First-principles data

- ordered In0.5Al0.5Bi [I-42d, no. 122]: r²SCAN+rVV10 ρ 6.70 g/cc, signed distance to the hull of all other phases (positive above) 13 meV/atom, atomisation energy per atom 2.88 eV per atom, DOS at the Fermi level 0.00 per eV per atom
- IrNiSi [F-43m, no. 216]: r2SCAN meta-GGA ρ 11.50 g/cc, signed distance to the hull of all other phases (positive above) -10 meV/atom, atomisation energy per atom 6.04 eV per atom, DOS at the Fermi level 0.39 per eV per atom
- L10 PdZn(211) [P4/mmm, no. 123]: r²SCAN+rVV10 electron work function 4.47 eV
- BiHgO3 [R-3c, no. 167]: HSE06 with spin-orbit coupling theoretical band gap E_g 0.00 eV